Computed values

- InI2Br in P1: r²SCAN+rVV10 minimum indium–bromine bond distance d_min 2.72 angstrom, minimum indium–iodine bond distance d_min 2.90 angstrom
- Bi4Ta2O11 in P-1: r2SCAN minimum tantalum–oxygen bond distance d_min 1.91 angstrom, minimum bismuth–oxygen bond distance d_min 2.08 angstrom
- MgHg2CdS4 in I-42m: r²SCAN+rVV10 minimum magnesium–sulfur bond distance d_min 2.44 angstrom, minimum cadmium–sulfur bond distance d_min 2.53 angstrom, minimum mercury–sulfur bond distance d_min 2.55 angstrom
- PuSe2Br2 in P-1: r²SCAN+rVV10 nearest-neighbour Se–Se distance 2.31 angstrom, minimum plutonium–bromine bond distance d_min 2.87 angstrom
- Hf4C3N in R-3m: r2SCAN minimum hafnium–carbon bond distance d_min 2.26 angstrom, minimum hafnium–nitrogen bond distance d_min 2.33 angstrom
- gamma-silicon nitride in Fd-3m: r2SCAN minimum silicon–nitrogen bond distance d_min 1.77 angstrom
- Sc3SiS2 in Immm: r2SCAN minimum scandium–silicon bond distance d_min 2.64 angstrom, minimum scandium–sulfur bond distance d_min 2.65 angstrom
- brannerite-type zinc metavanadate: r2SCAN minimum vanadium–oxygen bond distance d_min 1.66 angstrom, minimum zinc–oxygen bond distance d_min 1.96 angstrom